Simulation summary

Within r²SCAN, AlTiO3 (R32, rhombohedral) (remark: the crystal is unstable) is found to have an exothermicity of the reaction with ice of 2.65 eV per molecule.
Within G0W0 from r2SCAN, BeB2S4 (P42/m, tetragonal) is found to have a minimum over k of E_c(k) − E_v(k) in r2SCAN-based G0W0 of 4.92 eV and a direct QP gap minus fundamental QP gap (G_0W_0 from r2SCAN) of 0.00 eV.
Sr3Al4Ge4 (Immm) was studied in r²SCAN, where its ρ equals 4.24 g/cm³, its energy relative to competing phases equals 115 meV atom⁻¹, its cohesion energy equals 3.62 eV per atom and its DOS(E_F) equals 0.37 per eV per atom.
Ti2B2C (R-3m, rhombohedral) was studied in GGA-PBEsol, where its electron-phonon resistivity at 300 K equals 6.1 uOhm cm.
Within r²SCAN, scandium monoselenide (ScSe) (P63/mmc, hexagonal) is found to have an electron-phonon resistivity at 300 K of 34.4 uOhm cm.
Ra2CuHg (Amm2, orthorhombic) was studied in r²SCAN, where its magnetization M equals 0.00 μ_B/atom.
BaAcGaSi3 (P3m1, trigonal) was studied in r²SCAN, where its volume per atom equals 25.0 Å³/atom.
uranyl sulfate (UO2(SO4)) (P31, trigonal) was studied in r²SCAN, where its ΔE_f equals -2.31 eV per atom. Experiment gives UO2(SO4) (phase not stated) a formation enthalpy of -1845.1 kJ/mol (298.15 K).